Simulation summary

## europium cobalt arsenide EuCo₂As₂ [I4/mmm]
PW91 results
largest local magnetic moment (spin contribution): 6.648 Bohr magnetons

## PbFe2TiO6 [R3]
TPSS results
largest local magnetic moment (spin contribution): 3.739 Bohr magnetons